We ran HSE06 on r2SCAN+rVV10 geometries on Sr-Si codoped zincblende GaN with 16.7% and 16.7% of the cations replaced, respectively (unstressed, disorder represented by a single Ga₃₂Sr₈Si₈N₄₈ quasirandom cell) (remark: this method missed its lab check) and found that its calculated band gap (counting any defect levels) is 2.14 eV.